Computed values

Measurements on Na3Sb (α, P63/mmc) at ambient pressure find a band gap of 1.1 eV. When Na3As-type Na3Sb (at p = 8 GPa) is calculated with DFT-PBEsol, the calculated band gap is 1.1 eV.

We ran DD-PBE0 on CsGaTe2 (C2, monoclinic) and found that its calculated smallest direct gap is 3.113 eV.

We ran SevenNet-l3i5 (machine-learned potential) on TiNb5N6 (R32) and found that its elastic constant C44 is 151.4 GPa, its Poisson's ratio (Hill average) is 0.258, its longitudinal speed of sound in a polycrystal is 8.274 km/s, its transverse speed of sound in a polycrystal is 4.722 km/s and its elastic Debye temperature is 703.7 K.

When Ta2Ru3C2N3 (P3m1) is calculated with SevenNet-l3i5 (machine-learned potential), the volume is 12 Å³/atom.

We ran PET-OMAD-S (machine-learned potential) on MgAuZn2Se4 (I-42m, tetragonal) (remark: doubtful: the cell is unstable against strain in DFT) and found that its bulk modulus is 59 GPa.

When Cs2BaH4 (I4/mmm, tetragonal) is calculated with DFT-PBEsol, the hole mass (harmonic mean over directions) is 0.999 m_e, the shear modulus (Hill average) is 6.76 GPa, the Young's modulus (Hill average) is 17.35 GPa, the elastic constant C11 is 32.87 GPa and the elastic constant C12 is 2.68 GPa.

We ran PET-OMAD-S (machine-learned potential) on TlAu2Sb (R-3m, rhombohedral) and found that its lowest optical phonon at the zone centre (negative if imaginary) is 60.67 cm⁻¹.

We ran DFT-PBEsol on RbK2TlBr4 (P2/m, monoclinic) and found that its elastic Debye temperature is 139.6 K.

When Sr2OPo (P4/nmm, tetragonal) is calculated with mBEEF, the hole mass (harmonic mean over directions) is 0.720 m_e.

We ran rev-vdW-DF2 on ThSi2-type YSi2 (biaxial ε_∥ = +0.5%, (001) plane) and found that its density of states within about 0.2 eV of the Fermi level is 0.401 states/eV per atom, its energy relative to the unstrained cell is 0.381 meV/atom and its mean in-plane stress, positive in tension is 0.383 GPa.

When SnZn4Te5 (P3m1, trigonal) is calculated with DFT-PBEsol, the volume is 30 Å³/atom.

When Sr2Sc3InO8 (Cm) (+2.25% biaxial strain in the (100) plane, other dimensions held) is calculated with DFT-PBEsol, the energy relative to the unstrained cell is 13.16 meV/atom and the mean in-plane stress, positive in tension is 7.064 GPa.

We ran LAK on Cu2NiSiO4 (P2/m, monoclinic) and found that its magnetic moment is 0.2 μB/atom.

We ran evGW0@r²SCAN on Rb2HfCl6 (P-3m1, trigonal) and found that its calculated smallest direct gap is 7.401 eV.

When η-AuSn4 (Ccce, orthorhombic) (uniaxially strained by +0.8% along [001]) is calculated with MACE-MPA-0 (machine-learned potential), the lowest optical phonon at the zone centre (negative if imaginary) is 14.58 cm⁻¹.

When Ca2MgO3 (Immm, orthorhombic) is calculated with r²SCANh, the calculated smallest direct gap is 5.902 eV.

When Mg3RhGa2 (Immm, orthorhombic) (uniaxially strained by +2% along [100]) is calculated with DFT-HSE06 (remark: doubtful: it relaxed to a cell whose proportions differ from the given one's by over 8%), the calculated band gap is 0.0 eV.

We ran PET-MAD-S 1.6 (machine-learned potential) on Sr2RuAuSi2 (P-4m2, tetragonal) (remark: doubtful: it relaxed to a cell whose proportions differ from the given one's by over 8%; without LO-TO splitting) and found that its highest zone-center phonon is 307 cm-1.

When sinoite (Si2N2O) (under biaxial strain of -4.5% in the (010) plane, other dimensions fixed) is calculated with DFT-r2SCAN, the mean distance to the nearest neighbour is 1.642 Å, the shortest distance from Si to its first shell of neighbours is 1.609 Å and the longest distance from Si to its first shell of neighbours is 1.709 Å.

When Ag2HgSnS3Se (Cm, monoclinic) (uniaxially strained by +1% along [010]) is calculated with r²SCAN+SOC, the calculated band gap is 0.2 eV.

As measured, unstrained TaCr2 (C14, P63/mmc) has a density of 11.2 g/cm³. As measured, unstrained TaCr2 (C15, Fd-3m) has a = 6.979 Å. We ran DFT-r2SCAN on TaCr2 (Fd-3m, cubic) (uniaxially strained by -2% along [111]) and found that its lattice constant a is 6.880 Å, its density is 11.63 g/cm³, its mean distance to the nearest neighbour is 2.546 Å, its shortest distance from Ta to its first shell of neighbours is 2.816 Å, its longest distance from Ta to its first shell of neighbours is 2.994 Å and its mean transverse strain is 0.694 %.

When Nb2Mn (I4/mmm, tetragonal) is calculated with r²SCAN+rVV10, the density of states within about 0.2 eV of the Fermi level is 0.477 states/eV per atom and the mean Fermi velocity is 5.956 10⁵ m/s.

When B19 TiPt (biaxial ε_∥ = +2%, (001) plane) is calculated with EAM (force field), the lowest optical phonon at the zone centre (negative if imaginary) is 48.23 cm⁻¹.

When K2O (Pnma, orthorhombic) is calculated with DFT-PBEsol, the bulk modulus is 26 GPa.

When Be2Si2AsP3 (C2, monoclinic) is calculated with DFT-r2SCAN, the hole mass (harmonic mean over directions) is 0.282 m_e, the highest zone-centre vibration of the computed cell is 588.0 cm⁻¹ and the energy of mixing from BeSiP2 and BeSiAs2 in the I-42d structure is 4.272 meV/atom.

When Nb5VMo2 (C2, monoclinic) (uniaxially strained by -3% along [100]) is calculated with DFT-PBEsol, the lowest optical phonon at the zone centre (negative if imaginary) is 155.1 cm⁻¹.

When Zr4SeS3 (I4mm) is calculated with vdW-DF3-opt1, the volume is 18 Å³/atom.

We ran SCAN+rVV10 on W4AlGe (I422) (on the lattice of Ta4AlGe) and found that its density of states within about 0.2 eV of the Fermi level is 0.699 states/eV per atom.

We ran EAM (force field) on Zr4NiCo (I422, tetragonal) and found that its volume is 18 Å³/atom.

When K2TiF4Cl2 (C2/m, monoclinic) is calculated with DFT-PBEsol, the mean electronic relative permittivity is 2.640 and the long-wavelength refractive index (mean over directions) is 1.625.

When Cs2FBr (R-3m, rhombohedral) is calculated with DFT-HSE06, the volume is 37 Å³/atom.

When PtSn2Se6 (R-3, rhombohedral) is calculated with HSE06+D3(BJ), the calculated band gap is 1.0 eV.